Hf2Te3 (hafnium telluride) [R-3], (11-20)-oriented surface, film 10.3 angstroms in thickness
functional: r2SCAN
E_surf: 0.6 J m⁻²

beta-PtAl(110) surface, film 4.3 angstroms in thickness
functional: r2SCAN
E_surf: 1.2 J m⁻²